crystal; symmetry; system; method; remark; result
w-aluminium nitride; -; sulfur–nitrogen complex (S_N–N_i), ground-state configuration in each charge state; HSE06; "the pair may not be bound; it may have changed its form; not checked against measurements"; transition level above the valence band top at -2% biaxial strain in the (001) plane (+1/0) 1.706 eV
orthorhombic HfO2 (hafnium(IV) oxide); Pca2_1; aluminum–titanium complex (Al_Hf–Ti_Hf), ground-state configuration in each charge state; HSE06; "the pair may not be bound; the supercell may bias an open shell's anisotropy; its two charges lie on unlike sites or axes; it may have changed its form; not checked against measurements"; transition level above the valence band top at -2% biaxial strain in the (001) plane (-1/-2) 4.199 eV